Simulation summary

| formula | space group | functional | result | experiment |
|---|---|---|---|---|
| ScGaAs2O8 | P-4 | DFT-PBEsol | density 2.963 g/cm³; lattice constant a 5.289 Å; lattice constant c 7.862 Å | - |
| Ga3B3N5As | Cm | DFT-PBEsol | density 4.800 g/cm³; mean distance to the nearest neighbour 1.642 Å; lattice constant a 13.06 Å; lattice constant b 2.973 Å; lattice constant c 7.095 Å; β of the conventional cell 103.9 ° | - |
| Be3C2Ge | P63/mmc | DFT-PBEsol | density 3.968 g/cm³; mean distance to the nearest neighbour 1.966 Å; lattice constant a 3.064 Å; lattice constant c 12.73 Å; mean distance from the Be site to its first shell of neighbours 1.948 Å | - |
| Ag3Ga4 | I4/mmm | DFT-r2SCAN | density 8.215 g/cm³; mean distance to the nearest neighbour 2.877 Å; lattice constant a 2.917 Å; lattice constant c 28.62 Å; mean distance from the Ga site to its first shell of neighbours 2.957 Å | - |
| Ga3SbSeTe5 | Cm | DFT-PBE | density 5.560 g/cm³; mean distance to the nearest neighbour 2.695 Å; lattice constant a 21.38 Å; lattice constant b 4.051 Å; lattice constant c 7.269 Å; β of the conventional cell 96.06 ° | - |
| CsCl-type ruthenium monosilicide | Pm-3m | DFT-PBEsol | density 8.712 g/cm³; mean distance to the nearest neighbour 2.519 Å; lattice constant a 2.909 Å; mean distance from the Ru site to its 8 nearest neighbours 2.519 Å | density 8.5 g/cm³ (β, B2), a = 2.909 Å (CsCl type) |
| InGaAsBi | Pmm2 | DFT-PBEsol | density 6.521 g/cm³; mean distance to the nearest neighbour 2.612 Å; lattice constant a 4.325 Å; lattice constant b 4.403 Å; lattice constant c 6.265 Å; mean distance from the Bi site to its 4 nearest neighbours 2.780 Å | - |
| RuCoPtIr | P4mm | DFT-PBEsol | density 17.13 g/cm³; mean distance to the nearest neighbour 2.591 Å; lattice constant a 2.680 Å; lattice constant c 7.385 Å; mean distance from the Ir site to its 12 nearest neighbours 2.698 Å | - |